Calculated properties

According to ωB97M(2) with measured sublimation enthalpies and rev-vdW-DF2's formation energy of the solid, the reaction 3/2 [NiCl2]2(g) + SiCl4(g) + 5 H2(g) → Ni3Si(s) + 10 HCl(g) (remark: the same calculation in ωB97M-V missed its lab check) has a reaction enthalpy ΔH at T = 298 K of 0.02 eV.